According to r²SCAN, tetragonal Na5NdW4O16 (I4_1/a, #88) has an elastic tensor component C16 of -5.8 GPa.
According to r²SCAN, monoclinic Ca2IrSn2 (C2/m, #12) has a real part ε1 of the complex permittivity for 633 nm light of 2.7 and an imaginary part of the dielectric function at 633 nm of 12.
At the r2SCAN+U shifted to the HSE06 gap level, CrP3O9 (P-6c2) shows a photon energy at which the direct absorption coefficient reaches 1 μm⁻¹ of 5.56 eV, a theoretical absorption onset energy minus bandgap of 0.05 eV, a photon energy at which the direct absorption coefficient reaches 10 μm⁻¹ of 5.60 eV, a direct-transition absorption coefficient α(589 nm) of 0.00 per μm and a η_max of an ideal 0.5 μm thick solar cell (direct transitions only) of 0.0 %.
At the r2SCAN+rVV10 level, trigonal Nb3SeI6Br (P3m1, #156) shows an energy above the ground-state hull of 18 meV/atom, an E_coh of 3.80 eV/atom, a mass density of 5.91 g/cc and a spin-orbit-corrected formation energy per atom of -0.771 eV/atom.